DFT results

PBEsol predicts that SrCu3O4 (Cmmm) (-1% uniaxial strain along [010]) (remark: doubtful; without LO-TO splitting) has an ω<sub>max</sub>(Γ) of 557 cm-1.